{"formula": "Hf3CoNi2Al3", "sg": "P-62m, no. 189", "xc": "r²SCAN", "DOS at EF [per eV per atom]": 0.54}
{"formula": "Ca3Zn2In", "sg": "Cmmm, no. 65", "xc": "r²SCAN", "DOS at EF [per eV per atom]": 0.55}
{"formula": "PtAu2Zn", "sg": "P4mm", "xc": "r²SCAN", "DOS at EF [per eV per atom]": 0.28}
{"formula": "WCo5Ga4", "sg": "P4/mmm, no. 123", "xc": "r²SCAN", "DOS at EF [per eV per atom]": 0.27}
{"formula": "V6Mo", "sg": "C2/m", "xc": "r²SCAN", "DOS at EF [per eV per atom]": 1.23}
{"formula": "Co2HfGa", "sg": "P4/mmm", "xc": "r²SCAN", "DOS at EF [per eV per atom]": 0.28}
{"formula": "V3MoMn4", "sg": "Pmmm, no. 47", "xc": "r²SCAN", "DOS at EF [per eV per atom]": 0.72}
{"formula": "Pd2AgAu", "sg": "P4/mmm", "xc": "r²SCAN", "DOS at EF [per eV per atom]": 0.48}
{"formula": "Mg2FeRh3", "sg": "P4/mmm, no. 123", "xc": "r²SCAN", "DOS at EF [per eV per atom]": 0.29}
{"formula": "Ti4Sn2BN", "sg": "P-3m1, no. 164", "xc": "r²SCAN", "DOS at EF [per eV per atom]": 0.44}
{"formula": "Ag4ZnAl2", "sg": "R-3m", "xc": "r²SCAN", "DOS at EF [per eV per atom]": 0.26}
{"formula": "MnFe5Al4", "sg": "Pmm2, no. 25", "xc": "r²SCAN", "DOS at EF [per eV per atom]": 0.47}
{"formula": "Ca3CuAl3Si2", "sg": "P-62m, no. 189", "xc": "r²SCAN", "DOS at EF [per eV per atom]": 0.22}
{"formula": "Sr2ZnAl7", "sg": "P-4m2", "xc": "r²SCAN", "DOS at EF [per eV per atom]": 0.21}
{"formula": "CaAu2", "sg": "P6/mmm", "xc": "r²SCAN", "DOS at EF [per eV per atom]": 0.31}
{"formula": "CaRuGe", "sg": "P4/nmm, no. 129", "xc": "r²SCAN", "DOS at EF [per eV per atom]": 0.33}
{"formula": "VMnRu2", "sg": "P4/mmm, no. 123", "xc": "r²SCAN", "DOS at EF [per eV per atom]": 0.60}
{"formula": "Nb6WGa", "sg": "Pm-3", "xc": "r²SCAN", "DOS at EF [per eV per atom]": 0.66}
{"formula": "La3CTe2", "sg": "C2/c, no. 15", "xc": "r2SCAN+rVV10", "DOS at EF [per eV per atom]": 0.43}
{"formula": "Ag5AuSe3", "sg": "P-1, no. 2", "xc": "r²SCAN", "DOS at EF [per eV per atom]": 0.033}
{"formula": "La2TiIr3Ge4", "sg": "P-4m2, no. 115", "xc": "r²SCAN", "DOS at EF [per eV per atom]": 0.68}
{"formula": "CrPd6Au", "sg": "P4/mmm, no. 123", "xc": "r²SCAN", "DOS at EF [per eV per atom]": 1.24}
{"formula": "TiGeSi", "sg": "Cmcm, no. 63", "xc": "r²SCAN", "DOS at EF [per eV per atom]": 0.23}
{"formula": "Rh2SiSb", "sg": "Pmc21, no. 26", "xc": "r²SCAN", "DOS at EF [per eV per atom]": 0.15}
{"formula": "Au7Ge", "sg": "Fm-3m, no. 225", "xc": "r²SCAN", "DOS at EF [per eV per atom]": 0.25}
{"formula": "HoB4", "sg": "P4/mbm, no. 127", "xc": "r²SCAN", "DOS at EF [per eV per atom]": 0.096}
{"formula": "Sc8Co2Ag", "sg": "Imm2, no. 44", "xc": "r²SCAN", "DOS at EF [per eV per atom]": 0.59}
{"formula": "Li3MnSb4O12", "sg": "P1, no. 1", "xc": "r2SCAN+U", "DOS at EF [per eV per atom]": 0.068}
{"formula": "Ti4CoIr3", "sg": "I4/mmm, no. 139", "xc": "r²SCAN", "DOS at EF [per eV per atom]": 0.71}
{"formula": "ordered Ni3Ge0.2Si0.8", "sg": "P4/mmm, no. 123", "xc": "r²SCAN", "DOS at EF [per eV per atom]": 0.48}
{"formula": "GdCCl", "sg": "C2/m, no. 12", "xc": "r2SCAN+rVV10", "DOS at EF [per eV per atom]": 0.25}
{"formula": "CrRh4AuGa2", "sg": "P4/mmm, no. 123", "xc": "r²SCAN", "DOS at EF [per eV per atom]": 0.36}